Calculated properties

Compound & Symmetry & Theory & Formation energy [eV/atom] \\
\hline
SnGe$_{2}$C$_{5}$ & R3m & DFT (r2SCAN) & 1.0 \\